* SnCu2O3 [Imm2]: r²SCAN unscreened plasma frequency 0.90 eV, RMS Fermi velocity 1.49 ×10⁵ m/s, resistivity–mean free path product (ρλ) 108 ×10⁻¹⁶ Ω m², lowest free-carrier plasma energy 0.82 eV, largest principal value of ωp 1.00 eV, resistivity × MFP along the best axis 74.5 ×10⁻¹⁶ Ω m²
* InAuY2 [Amm2]: r²SCAN unscreened free-carrier plasma energy ħω_p 3.46 eV, smallest principal value of unscreened ħω_p 2.03 eV, energy of the lowest plasmon mode 12.25 eV, localized surface plasmon resonance quality factor −ε1/ε2 at 633 nm 0.41, absorptance averaged over the solar spectrum in the opaque limit 44 %, luminous transmittance of a 10 nm thick film 38 %